Computed values

DFT (r2SCAN) run on Li₅BiF₈ in C2/m (remark: doubtful) finished: conduction-band effective mass = 1.29 m0
DFT (r2SCAN) run on Li₂CdTiO₄ in I4̄ finished: ε∞ (isotropic average) = 3.527, n_avg (long-wavelength limit, mean over directions) = 1.878, birefringence (ne − no) = 0.070
hybrid DFT (HSE06) run on Sr₂GeSe₄ in P2₁/m (remark: doubtful: it includes the strain energy of another functional's geometry) finished: ΔHf = -1.43 eV per atom
r²SCAN+SOC run on MgAg₂SiSe₄ in I4̄2m finished: average volume per atom = 25.2 Å^3/atom